bare W(110) vs. a-SiO2 (4.1 OH/nm²), initial uptake of HfCl4 after the inhibitor trimethoxy(propyl)silane (100 Pa; a full layer wherever it stays), precursor at 10 Pa by transition-state theory on r²SCAN+rVV10 (no better than guessing on published processes) (remark: this method missed its lab check on sticking probabilities; first steps on ideal surfaces, not a film's selectivity; one patch of a glass that a learned potential made; the slab has a lower form; this approach missed its lab check on selectivity) → log10 of the uptake rate on W(110) over that on SiO2 (150 °C) 0.0